Simulation summary

Task: estimate the r2SCAN+rVV10 with HSE06 band edges result for a P63/mmc WSe2(0001)/P-3m1 SnS2(0001) heterostructure.
Answer: valence-band offset (WSe2 minus SnS2) 2.18 eV and conduction-band offset (WSe2 minus SnS2) 1.31 eV

Task: estimate the r2SCAN+rVV10 with HSE06 band edges result for a F-43m ScPtSb(100)/I4/mmm Ca4Sb2O(001) heterostructure.
Answer: valence-band offset (ScPtSb minus Ca4Sb2O) 1.39 eV and conduction-band offset (ScPtSb minus Ca4Sb2O) 0.802 eV

Q: What does r2SCAN+rVV10 with HSE06 band edges give for F-43m AlP(111)A on R-3m YOF(0001)?
A: The valence-band offset (AlP minus YOF) is 3.53 eV and the conduction-band offset (AlP minus YOF) is -0.861 eV.

Task: estimate the r2SCAN+rVV10 with HSE06 band edges result for P213 RuSi(110) on Fm-3m Ar(110).
Answer: valence-band offset (RuSi minus Ar) 5.52 eV and conduction-band offset (RuSi minus Ar) -4.20 eV

Task: estimate the r2SCAN+rVV10 with HSE06 band edges result for a Pmc21 AlGaN2(010) [wurtzite (10-10)]/P63mc GaN(10-10) heterostructure.
Answer: valence-band offset (AlGaN2 minus GaN) -0.434 eV and conduction-band offset (AlGaN2 minus GaN) 0.755 eV

Task: estimate the r2SCAN+rVV10 with HSE06 band edges result for a R-3c Ba3W2O9(11-23)/C2/m Lu2Si2O7(010) heterostructure.
Answer: valence-band offset (Ba3W2O9 minus Lu2Si2O7) -0.285 eV and conduction-band offset (Ba3W2O9 minus Lu2Si2O7) -2.09 eV

Q: What does r2SCAN+rVV10 with HSE06 band edges give for a P4/nmm SmSF(001)/Fm-3m NaCl(100) heterostructure (remark: 4f levels left out)?
A: The valence-band offset (SmSF minus NaCl) is 2.21 eV and the conduction-band offset (SmSF minus NaCl) is -2.44 eV.

Task: estimate the r2SCAN+rVV10 with HSE06 band edges result for a Fm-3m Li2O(111)/I-42d CuInSe2(101) heterostructure.
Answer: valence-band offset (Li2O minus CuInSe2) -1.51 eV and conduction-band offset (Li2O minus CuInSe2) 4.42 eV